First-principles data

crystal  symmetry  case  functional  modulus of elasticity in shear [GPa]  modulus of elasticity [GPa]
Nb3B8  C2/m, no. 12  -  DFT-PBE  220  511
NaCaPt2P2  Pmc21  -  DFT-r2SCAN  43  110
Ti3Pd3SiP2  P-62m  -  DFT-r2SCAN  87  225
Ni8As  I4/mmm, no. 139  NM calculation  DFT-PBE  62  168
ZrTaNi2Be2  P-62m, no. 189  -  DFT-r2SCAN  55  148
rammelsbergite (NiAs2)  Pnnm  -  DFT-r2SCAN  68  172
LiSc2BCl2  P-3m1, no. 164  -  DFT-r2SCAN  38.6  94
CaAl2SiO6  P-1, no. 2  -  DFT-r2SCAN  83  209
TmAgSi  P-62m, no. 189  -  DFT-r2SCAN  64  159
La4O4Se3  Amm2, no. 38  -  DFT-r2SCAN  32  84
LaNCl  C2/m  -  r²SCAN+rVV10  22  56
rhombohedral perovskite LaAlO3  -  -  DFT-PBE  95.6  244
Zn2Al2S5  P3m1, no. 156  -  r²SCAN+rVV10  33.3  85.9
CoHfF6  P-1  -  r²SCAN+U  22.9  41
NbNiB2  Pnma, no. 62  -  DFT-PBE  176  434
LuCo4B4  P42/nmc  no spin  DFT-r2SCAN  104  275
Sr2YTaO6  C2/m, no. 12  NM calculation  DFT-r2SCAN  73  189
Sr4Bi2O  I4/mmm, no. 139  -  DFT-r2SCAN  28.6  70
ScNiSn  Pnma, no. 62  -  DFT-r2SCAN  43  115
CoB  Pnma, no. 62  -  DFT-PBE  150  387
Zn8(ClO4)(NO3)15  R3, no. 146  -  r²SCAN+rVV10  14  37
Tl2Ag2TeS  Pm, no. 6  -  r²SCAN+rVV10  8  22
CrAsO3  P-31c, no. 163  -  r²SCAN+rVV10  32  78
TmCoIn5  P4/mmm, no. 123  -  DFT-PBE  33.1  85